| crystal | system | functional | remark | result |
|---|---|---|---|---|
| Al(acac)Cl2 adsorbed on Al-terminated θ-CuAl2(001) | acac: acetylacetonate | rev-vdW-DF2 | this method missed its lab check; an adsorbate has partly split | chemisorption or physisorption energy (negative if bound) -2.04 eV; formation energy E_f with respect to solid aluminum and gaseous CH4, H2O, HCl and H2 -0.94 eV |
| adsorbed Cl atom on AlN(10-10) with every outermost Al capped by one NH2 and every outermost N by one H | coverage 1.08 per nm² | HSE06-D3//r2SCAN+rVV10 | not checked against measurements | E_slab+ads − E_slab − E_ads,free -1.50 eV; adsorption energy using one-half the total energy of free Cl2 as the zero -0.19 eV |
| BH3 on Cl/Rh(111) at an Cl precoverage of 4.0 atoms/nm² | 1.01 nm² cell | optB88-vdW//rev-vdW-DF2 | the same calculation in rev-vdW-DF2 missed its lab check on clean surfaces | chemisorption or physisorption energy (negative if bound) -2.17 eV; coverage-induced change in adsorption energy from the clean surface (positive if weaker) 0.28 eV |
| CH3F(ads) on bare α-phase Al2O3(0001) | coverage 0.73 per nm², intact | ωB97M-V//r2SCAN+rVV10 | not checked against measurements | E_slab+ads − E_slab − E_ads,free -1.06 eV |
| O3 on Ge(100)-(2×1) with each dimer atom capped by a single H | coverage 0.78 per nm², intact | RPBE-D3//r2SCAN+rVV10 | not checked against measurements; at best metastable, as a reacted form is lower in r2SCAN+rVV10; a bond of the surface opens | E_slab+ads − E_slab − E_ads,free -1.53 eV |
| AlMe2Cl adsorbed on a free monolayer of WS2 | coverage 0.72 per nm², intact | RPA+rSE@PBEsol//r2SCAN+rVV10 | not checked against measurements; counts from the monomer, though the vapour can be largely dimers | E_slab+ads − E_slab − E_ads,free -0.56 eV |
| EtOH adsorbed on α-cristobalite SiO2(101) with 2.4 OSiMe3 and 2.4 OH per nm² | coverage 0.61 per nm², intact | rev-vdW-DF2//r2SCAN+rVV10 | not checked against measurements; one of several forms of this termination | E_slab+ads − E_slab − E_ads,free -0.74 eV |
| Zn(C2H5)(acac) adsorbed on Co(0001) | acac: acetylacetonate | r2SCAN+rVV10//rev-vdW-DF2 | the same calculation in rev-vdW-DF2 missed its lab check; a bond is so stretched that an adsorbate may be little more than its pieces; some starts fell apart, so it may be short-lived | chemisorption or physisorption energy (negative if bound) -1.89 eV; formation energy ΔEf with respect to solid zinc and gaseous CH4, H2O and H2 5.98 eV |
| AlMe3 adsorbed on hydroxylated monoclinic HfO2(-111), with 2.3 terminal OH and 2.3 bridging OH per nm² | coverage 0.76 per nm², intact | rev-vdW-DF2//r2SCAN+rVV10 | not checked against measurements; counts from the monomer, though the vapour can be largely dimers | E_slab+ads − E_slab − E_ads,free -1.65 eV |
| CH3N(CH3)CH2C(CH3)O adsorbed on Al/Ni-terminated NiAl(110) | - | rev-vdW-DF2 | this method missed its lab check | chemisorption or physisorption energy (negative if bound) -1.59 eV; formation energy relative to CH4(g), H2O(g), NH3(g) and H2(g) 3.83 eV |
| SiHF3 on Ir(111) | - | RPBE//rev-vdW-DF2 | the same calculation in rev-vdW-DF2 missed its lab check | chemisorption or physisorption energy (negative if bound) 0.15 eV; E_form (ref. HF(g), SiH4(g), H2(g)) -3.37 eV |
| Pt(MeCp)Me3 adsorbed on 4H-SiC(0001), with one OH on each top Si atom | coverage 1.02 per nm², intact | ωB97M-V//r2SCAN+rVV10 | not checked against measurements; an idealized termination | E_slab+ads − E_slab − E_ads,free -0.70 eV |
| hexafluorobutadiene adsorbed on Si(111), with one CH3 on each top Si atom | coverage 0.87 per nm², intact | r2SCAN+rVV10 | not checked against measurements | E_slab+ads − E_slab − E_ads,free -0.37 eV |
| H2 adsorbed on Ru(10-15) precovered with 5.9 C2H5 per nm² | 1.35 nm² cell | RPBE//rev-vdW-DF2 | the same calculation in rev-vdW-DF2 missed its lab check on clean surfaces; the layer rearranges into a lower form than its reference; it may split as it lands; the search may have missed a lower arrangement of the layer | chemisorption or physisorption energy (negative if bound) 0.03 eV; coverage-induced change in adsorption energy from the clean surface (positive if weaker) 0.44 eV |
| AlMe2(OiPr) adsorbed on fluorinated wurtzite ZnO(10-10), with 11.9 F per nm² | coverage 0.75 per nm², intact | ωB97M-V//r2SCAN+rVV10 | not checked against measurements; counts from the monomer, though the vapour can be largely dimers; the surface is metastable, as it has a lower form; at best metastable, as a reacted form is lower in r2SCAN+rVV10; a bond of the surface opens | E_slab+ads − E_slab − E_ads,free -2.61 eV |
| TiN(111) with a full layer of F in place of the next N layer, with adsorbed SiH4 | coverage 1.08 per nm², intact | vdW-DF2 | not checked against measurements; an idealized termination | E_slab+ads − E_slab − E_ads,free -0.19 eV |
| SiH3(NiPr2) adsorbed on bare W(110) | coverage 0.88 per nm², intact | vdW-DF2 | the same calculation in r2SCAN+rVV10 missed its lab check; partly dissociated, with a bond stretched by over 18%; at best metastable, as a reacted form is lower in r2SCAN+rVV10 | E_slab+ads − E_slab − E_ads,free -1.85 eV |
| AlF2I adsorbed on Al/Rh-terminated RhAl(110) | - | r2SCAN+rVV10//rev-vdW-DF2 | the same calculation in rev-vdW-DF2 missed its lab check; a pose with a barely broken bond is lower; some starts fell apart, so it may be short-lived | chemisorption or physisorption energy (negative if bound) -2.30 eV; formation energy ΔEf with respect to solid aluminum and gaseous HF, HI and H2 -5.77 eV |
| C2F4 on clean Cu(111) | coverage 1.14 per nm², intact | r2SCAN+rVV10 | this method missed its lab check | E_slab+ads − E_slab − E_ads,free -0.61 eV |
| SiCl4 on clean InAs(110) | coverage 0.64 per nm², intact | rev-vdW-DF2//r2SCAN+rVV10 | the same calculation in r2SCAN+rVV10 missed its lab check; at best metastable, as a reacted form is lower in r2SCAN+rVV10 | E_slab+ads − E_slab − E_ads,free -0.39 eV |
| HCl on bare hex-La2O3(0001) | coverage 0.83 per nm², intact | ωB97M-V//r2SCAN+rVV10 | not checked against measurements; at best metastable, as a reacted form is lower in r2SCAN+rVV10 | E_slab+ads − E_slab − E_ads,free -0.27 eV |
| SiH3Cl adsorbed on silicon-terminated CoSi2(111) after deposition of 16.1 at./nm² of silicon | 1.12 nm² cell | r2SCAN+rVV10//rev-vdW-DF2 | the same calculation in rev-vdW-DF2 missed its lab check on clean surfaces | chemisorption or physisorption energy (negative if bound) -0.28 eV; coverage-induced change in adsorption energy from the clean surface (positive if weaker) 0.02 eV |
| SiH3(NMe2) adsorbed on bare MgO(100) | coverage 0.71 per nm², intact | HSE06-D3//r2SCAN+rVV10 | not checked against measurements | E_slab+ads − E_slab − E_ads,free -1.54 eV |
| SiH4 on the bare (101) surface of anatase TiO2 | coverage 0.86 per nm², intact | RPA@PBEsol//r2SCAN+rVV10 | not checked against measurements | E_slab+ads − E_slab − E_ads,free -0.26 eV |
| AlMe2Cl adsorbed on bare β-Si3N4(0001) | coverage 0.67 per nm², intact | CCSD(T)-corrected RPA+rSE//r2SCAN+rVV10 | not checked against measurements; counts from the monomer, though the vapour can be largely dimers; the surface is metastable, as it has a lower form; at best metastable, as a reacted form is lower in r2SCAN+rVV10 | E_slab+ads − E_slab − E_ads,free -4.11 eV |
| single hydrogen atom adsorbed on the clean β-Mo2N(001) surface | coverage 0.69 per nm² | vdW-DF2 | the same calculation in r2SCAN+rVV10 missed its lab check; the surface is metastable, as it has a lower form | E_slab+ads − E_slab − E_ads,free -2.57 eV; adsorption energy using one-half the total energy of free H2 as the zero -0.12 eV |
| GaCl3 adsorbed on a free monolayer of MoS2 | coverage 0.72 per nm², intact | rev-vdW-DF2//r2SCAN+rVV10 | not checked against measurements; counts from the monomer, though the vapour can be largely dimers | E_slab+ads − E_slab − E_ads,free -0.60 eV |
| Cl2 on free-standing single-layer h-BN | coverage 0.74 per nm², intact | HSE06-D3//r2SCAN+rVV10 | not checked against measurements | E_slab+ads − E_slab − E_ads,free -0.21 eV |
| HfCl4 adsorbed on bare zinc-blende ZnS(110) | coverage 0.82 per nm², intact | RPBE-D3//r2SCAN+rVV10 | the same calculation in r2SCAN+rVV10 missed its lab check | E_slab+ads − E_slab − E_ads,free -0.87 eV |
| SiI2(CH3)2 adsorbed on Mo(110) | - | RPBE//rev-vdW-DF2 | the same calculation in rev-vdW-DF2 missed its lab check; some starts fell apart, so it may be short-lived | chemisorption or physisorption energy (negative if bound) -0.21 eV; formation energy relative to CH4(g), SiH4(g), HI(g) and H2(g) -0.97 eV |
| adsorbed F atom on IrAl(110) with mixed Al–Ir termination | - | RPBE//rev-vdW-DF2 | the same calculation in rev-vdW-DF2 missed its lab check | chemisorption or physisorption energy (negative if bound) -4.11 eV; formation energy w.r.t. HF(g) + H2(g) -0.43 eV |
| CH3C(CH2)NCCH2 adsorbed on Si-terminated NiSi2(111) | - | optB88-vdW//rev-vdW-DF2 | the same calculation in rev-vdW-DF2 missed its lab check | chemisorption or physisorption energy (negative if bound) -2.41 eV; E_form (ref. CH4(g), NH3(g), H2(g)) 4.97 eV |